First-principles data

When interstitial H near the Si(110)/SiO₂ interface (depth 0.2 Å in Si (interface 1), bonded to 1 Si in charge state +1 and to 1 Si in charge state -1) is calculated with HSE06 hybrid DFT (remark: one site in one model; a metastable level; its depth differs with its charge; this method missed its lab check), the E_t − E_v (0/-1), Si is 0.61 eV, the E_c − E(0/-1), Si is 0.51 eV, the (0/-1) charge transition level above the VBM of amorphous SiO₂ is 4.15 eV and the E_CBM(a-SiO₂) − ε(0/-1) is 3.33 eV.

When interstitial O near the interface of HfO2/SiO2 on Si(001) (0.6 Å into the Si from interface 1, the upper (001) face of Si against SiO2, bonded to 2 Si at charge 0, bonded to 2 Si at charge -2) is calculated with r2SCAN meta-GGA (remark: one site in one model; one charge is only metastable; not converged with the cell's size; the same calculation in HSE06 missed its lab check), the E_t − E_v (0/-1), Si is 3.98 eV and the E_t − E_v (0/-2), Si is 2.28 eV.